First-principles data

Crystal & Symmetry & Case & Method & Remark & Maximum spin magnetic moment on a single atom [Bohr magnetons] \\
\hline
CaV₂O₅ & Pmmn & Gd_{V} defect, 1 in 8 & hybrid DFT (HSE06) & doubtful & 6.843 \\
(112̄0) CsCrVCl₆ surface & P312 & 6.2 Å film & DFT-PBEsol & - & 3.249 \\
europium(II) iodide & P2₁/c & - & HISS & - & 6.982 \\
PaCl4 & I41/amd & - & DFT-PBEsol & - & 0.879 \\
(001) MnSe₂O₅ surface & C2/c & 7.6 Å film & r²SCAN+rVV10 & - & 4.396 \\
MnSn4Te5 & I4 & (110) surface, 13.8 Å film & r²SCAN+rVV10 & not the ground state & 4.545 \\
Bi₁₂As₄SbS₂₃ & Cm & - & DFT (r2SCAN) & - & 0.243 \\
Pu₄O₄ICl₃ & I4mm & - & DFT (r2SCAN) & - & 4.451 \\